Computed values

Calculations on Nd3Au3Sb4 [I-43d] with r2SCAN+rVV10 yield an electron occupation of the 5p subshell per antimony atom of 3.7 and a Sb 5p-band center vs. VBM (occupied states) of -2.48 eV.
With r2SCAN+rVV10, we obtain for AgGe5Te6 [C2/m] a width of the hyperbolic region of 0.00 eV and an average imaginary part of the interband relative permittivity (800–2500 nm) of 48.